Compound & Symmetry & Theory & 3d orbital population per Ti atom (occupied states) & E$_F$-referenced center of mass of the occupied Ti 3d partial DOS [eV] & 5d orbital population per Ta atom (occupied states) & E$_F$-referenced center of mass of the occupied Ta 5d partial DOS [eV] & 5d orbital population per W atom (occupied states) & E$_F$-referenced center of mass of the occupied W 5d partial DOS [eV] \\
\hline
Ta$_6$TiW$_2$ & C2/m & r²SCAN & 2.8 & -1.30 & 4.0 & -1.90 & 5.1 & -1.92 \\